Crystal & Symmetry & Case & Theory & Result \\
\hline
NiAs-type ScTe & P63/mmc & +2% uniaxial strain along [1-100], other dimensions held & LDA & lowest q = 0 optical phonon frequency ν$_{opt}$ (minus sign if imaginary) 121.0 cm⁻¹ \\
AuInPd & F$\bar{4}$3m & - & rev-vdW-DF2 & density of states N(E) averaged over approximately E$_F$ ± 0.4 eV 0.459 states/eV per atom \\
Al$_5$P$_2$As$_3$ & I$\bar{4}$m2 & - & PBEsol & lowest q = 0 optical phonon frequency ν$_{opt}$ (minus sign if imaginary) 74.45 cm⁻¹; mean clamped-ion dielectric constant 9.008; mean long-wavelength refractive index 3.001 \\
MoTa2CN2 & Pm, monoclinic & - & r2SCAN+D3(BJ) & atomic volume 11.2 Å3/atom \\